Computed values

Calculations on NaK$_{7}$O$_{4}$ [Imm2, orthorhombic] with LMBJ (remark: doubtful) yield a hole mass (harmonic mean over directions) of 4.746 m_e. Calculations on SnAgTlFCl$_{5}$ [Imm2, orthorhombic] with r2SCAN meta-GGA (remark: doubtful) yield a hole mass (harmonic mean over directions) of 1.580 m_e. With r2SCAN meta-GGA, we obtain for BiBaLiI$_{3}$Cl$_{3}$ [P1, triclinic] (remark: doubtful) a hole mass (harmonic mean over directions) of 0.764 m_e. With r²SCAN+D3(BJ), we obtain for Li$_{2}$H$_{8}$AsPC$_{2}$O$_{6}$ [P2$_{1}$, monoclinic] (remark: doubtful) a hole mass (harmonic mean over directions) of 5.207 m_e. Calculations on MnSrF$_{6}$ [R-3m, rhombohedral] with PBEsol+U yield a hole mass (harmonic mean over directions) of 2.867 m_e, a shear modulus (Hill average) of 26.75 GPa, a Young's modulus (Hill average) of 70.82 GPa, an elastic constant C11 of 93.01 GPa, an elastic constant C12 of 54.49 GPa and an elastic constant C13 of 40.06 GPa. Calculations on PbBaCl$_{4}$ [P4/mmm, tetragonal] with DFT-LDA yield a hole mass (harmonic mean over directions) of 1.537 m_e. Calculations on Ti$_{2}$Ag$_{3}$LiCs$_{4}$Te$_{8}$ [C2, monoclinic] with DFT (PBEsol) yield a hole mass (harmonic mean over directions) of 0.753 m_e and an energy of mixing from Cs2Li2TiTe4 and Cs2Ag2TiTe4 in the C222 structure of 0.056 meV/atom. With DFT-LDA, we obtain for CaCs$_{2}$Se$_{2}$ [Ibam, orthorhombic] a hole mass (harmonic mean over directions) of 1.119 m_e. Calculations on AlAgSTe [Cc, monoclinic] with rMS-RPBEl (remark: doubtful) yield a hole mass (harmonic mean over directions) of 0.420 m_e. With DFT-LDA, we obtain for ZrCu$_{4}$S$_{4}$ [I-42m, tetragonal] a hole mass (harmonic mean over directions) of 1.500 m_e. Calculations on InSeO3F [No. 11] with r²SCAN+rVV10 yield a hole mass (harmonic mean over directions) of 1.420 m_e. Calculations on CdAgCsTe$_{2}$ [I-4m2, tetragonal] with OFR2 yield a hole mass (harmonic mean over directions) of 0.464 m_e.